{"compound": "Sn3Ti2SSe9", "space_group": "P1", "system": "neutral vacancy on the Sn sublattice (V_Sn) (site 2 of 3), 30 atoms per supercell", "method": "HSE06+D3(BJ)", "density of states within about 0.4 eV of the Fermi level [states/eV per atom]": 0.234}
{"compound": "RhMg4Ca", "space_group": "Pmma", "system": "neutral O at an interstitial site (O_i), 48 atoms per supercell", "method": "rMS-RPBEl", "density of states within about 0.4 eV of the Fermi level [states/eV per atom]": 0.500}
{"compound": "Sr2MgGa3Al4", "space_group": "C222", "method": "BLYP", "density of states within about 0.4 eV of the Fermi level [states/eV per atom]": 0.280}
{"compound": "NiFe2Mn", "space_group": "P3m1", "method": "r2SCAN", "remark": "doubtful: the cell's symmetry or starting geometry may have kept it from a lower structure", "density of states within about 0.4 eV of the Fermi level [states/eV per atom]": 0.946, "spin polarisation near the Fermi level [%]": -65.96}